DFT results

crystal  space group  system  experimental value  method  result
copper aluminium ditelluride (CuAlTe₂)  I-42d, #122  (110)-oriented surface, thickness t = 6.4 Å  bulk CuAlTe2 (chalcopyrite, I-42d): band gap = 2.06 eV (300 K)  DFT-HSE06  theoretical smallest direct gap 0.907 eV
ordered Sn₀.₅Ge₀.₅  F-43m, #216  -  -  DFT-PBE  lattice constant a 6.210 Å; density 5.306 g/cm³; mean distance to the nearest neighbour 2.689 Å; shortest distance between two atoms other than H 2.689 Å